DFT results

a Ga vacancy near the interface of SiO2 on GaN(1-100), 6.3 Å into the GaN from interface 1, at a site bonded to 4 N, Fermi level at the VBM of GaN, against α-Ga
functional: r2SCAN
remark: one site in one model; not checked against measurements
defect formation energy in charge state 0: 7.38 eV
defect formation energy in charge state -1: 8.37 eV
defect formation energy in charge state -2: 9.76 eV
defect formation energy in charge state -3: 11.62 eV

ruthenium-doped 2H-MoSe2 (P63/mmc) at a doping level of 6.7×10²⁰ atoms/cm³ (4.17% Mo-site substitution), bulk van der Waals crystal, ordered neutral dopants, lattice fixed at undoped-host r2SCAN+rVV10 values, mm2 (C2v) site, without spin-orbit coupling
functional: TASK on r2SCAN+rVV10 geometries
remark: not checked against measurements; another form is close in energy, and other methods may prefer it
energy of the electron valley a fraction 0.25 from K toward H, referenced to the CBM, undoped host: 0.033 eV
Δ(E_valley − E_CBM) on doping for the conduction valley at fraction 0.25 from K toward H: -0.006 eV
energy of the K valence-band valley below the valence-band maximum in the undoped host: 0.329 eV
variation with doping of the valence-band valley depth at K below the VB maximum: -0.024 eV